Computed values

1. Ge-doped GaAs (2.2×10¹³ cm⁻³) under +0.6% strain: VASP (PBEsol) (remark: the next with an even envelope) energy gap to the next level 15.7 meV
2. B-doped Si (N_B = 1×10¹⁵ cm⁻³): VASP (PBEsol) (remark: the next with an even envelope) energy gap to the next level 0 meV